Simulation summary

Calculations on triclinic C20H14N4 in P-1, no. 2 with r2SCAN+rVV10 shifted to the HSE06 gap yield an onset of direct absorption at 1 per μm of 2.79 eV, a calculated onset above band gap of 0.12 eV, an onset of direct absorption at 10 per μm of 2.79 eV, a direct absorption at 589 nm of 0.00 per μm and an efficiency of an ideal solar cell 0.5 μm thick by direct absorption of 6.0 %.